Computed values

According to DFT (PBEsol), V4FeGe3 [I4/mcm] has a V/N of 13.1 A^3/atom.
At the vdW-DF2 level, ordered In0.625Ga0.375Se [Pm] shows a theoretical maximum bandgap in the neighbourhood of the Fermi energy of 0.333 eV and a theoretical gap between the highest occupied and lowest unoccupied levels of 0.333 eV.
According to r2SCAN+SOC, Ti4MoIr5 [P4/mmm] has a N(E) within ~0.2 eV of E_F of 0.828 states/eV per atom.
According to DFT (r2SCAN), L21 ScCu2Al(110) (8.7 Å thin film) has a work function of 3.90 eV.
According to DFT (r2SCAN), ordered La2Br2.5Cl0.5(010) [C2/m] (8.0 Å thin film) has a work function of 2.52 eV.
At the DFT (PBEsol) level, Na3Sr2CaSb2Bi(010) [Amm2] (20.9 Å thin film) shows a mean nearest-neighbour distance of 3.155 Å, a slab thickness between the outermost nuclei of 19.44 Å and a min. internuclear distance of 2.979 Å.
According to optB88-vdW, Ag2Al7(11-20) [P-31m] (5.1 Å thin film) has a work function of 4.14 eV.
At the DFT (r2SCAN) level, RbPt2S3 [R-3m] shows a V/N of 24.5 A^3/atom.
According to PET-MAD-S 1.6+D3(BJ) (machine-learned potential), neutral V(Sb) (site 4 of 6) in In4GaAlSb6 [P3m1] (36-atom supercell, referenced to the pure elements) has a ΔE_f of 2.97 eV.
According to DFT (r2SCAN), Ca(La) in SrLaAuIn [F-43m] (1 out of 8) has a N(E) within ~0.4 eV of E_F of 0.637 states/eV per atom.
At the optB88-vdW level, Cd(Zn) in kesterite-type Cu2ZnGeTe4 (1 out of 4) shows a theoretical maximum bandgap in the neighbourhood of the Fermi energy of 0.289 eV and a theoretical gap between the highest occupied and lowest unoccupied levels of 0.000 eV.
At the DFT (PBEsol) level, ordered Nb2CSi0.5Ge0.5(11-20) [P-6m2] (4.8 Å thin film) shows a work function of 4.13 eV.
At the BEEF-vdW level, Ti4Nb3Pd [Pmmm] shows a N(E) within ~0.4 eV of E_F of 1.473 states/eV per atom.
According to DFT (r2SCAN), the (010) surface of ThTlTe2Br [P21/m] (4.4 Å film) has an ionization potential of 5.42 eV.
According to DFT (LDA), S(Cl) (next to 1 Mg and 2 Mn) in a sheet of Mg2MnCl6 (1 out of 18) has a net μ_spin per cell of 14 μB and a maximum local spin moment of 4.372 μB.
According to hybrid DFT (HSE06), HfTa3V8 [P3m1] has an enthalpy of formation of -0.11 eV/atom.
According to DFT (r2SCAN), CaAuInGa(110) [Cmc21] (12.5 Å thin film) has a work function of 2.97 eV.
At the DFT (PBEsol) level, a neutral N vacancy (site 2 of 3) in B6N3P2As [P3m1] (48-atom cell, from the pure elements) (remark: doubtful: the cell, or its vacuum, may be too small for this result) shows a ΔE_f of 3.08 eV.
According to DFT (LDA), S(N) (site 3 of 4) in ordered Ga1.5Al1.5N2P [P3m1] (1 out of 12) has a N(E) within ~0.4 eV of E_F of 0.131 states/eV per atom.
According to DFT (PBEsol), CoPtNi3Al3 [P4mm] has a softest optical mode frequency at q = 0 (negative if unstable) of 94.77 1/cm.
According to HSE12s, CuGa2AsTe2(100) [I-4m2] (8.3 Å thin film) has a theoretical direct band gap of 0.674 eV.
At the DFT (r2SCAN) level, LuScInF7 [Immm] shows a V/N of 15.4 A^3/atom.
According to MS-PBEl, neutral H(i) in Mg2IrAl3 [R-3m] (24-atom supercell) has a N(E) within ~0.4 eV of E_F of 0.334 states/eV per atom.
According to TASK, Ga3Al4PAs6 [Cm] has a theoretical maximum bandgap in the neighbourhood of the Fermi energy of 2.311 eV and a theoretical gap between the highest occupied and lowest unoccupied levels of 2.311 eV.
At the DFT (r2SCAN) level, neutral H(i) in La3Ru2 [R-3c] (30-atom supercell) (remark: doubtful: the cells may differ in a second way, such as a distortion that only some of them made, so their differences needn't come from the stated change) shows a maximum atomic displacement in the host lattice of 0.371 Å.
At the DFT (r2SCAN) level, Ag8P [I4/mmm] shows a N(E) within ~0.2 eV of E_F of 0.264 states/eV per atom.
At the DFT (PBEsol) level, P substituting for Si (site 2 of 5) in Ge6Si5C [Pm] (1 in 10) shows a substitutional energy of 0.02 eV.
At the DFT (PBEsol) level, neutral V(O) (site 3 of 6) in RbAuI4O12 [P1] (36-atom supercell, referenced to the pure elements) (remark: doubtful: it relaxed to a cell whose proportions differ from the given one's by over 8%) shows a ΔE_f of 1.63 eV.
At the r2SCAN+rVV10 level, I(Te) in tetragonal InTe (1 out of 16) (remark: doubtful: it includes the strain energy of another functional's geometry) shows a substitutional energy of 0.19 eV.
According to hybrid DFT (HSE06), neutral V(Mg) in ordered Mg0.5Zn0.5Pd [I4/mmm] (32-atom supercell, referenced to the pure elements) (remark: doubtful: it includes the strain energy of another functional's geometry) has a ΔE_f of 2.19 eV.
At the r2SCAN+D3(BJ) level, KInIBr2 [P1] shows a V/N of 37.8 A^3/atom.
At the HSE12s level, Ba6IrO2 [C2/m] shows a N(E) within ~0.2 eV of E_F of 0.631 states/eV per atom.